Computed values

| Formula | Symmetry | Functional | B_0 [GPa] |
|---|---|---|---|
| triclinic Sb4Te4SeS3 | P1 | PET-OMAD-S+D3(BJ) (machine-learned potential) | 42 |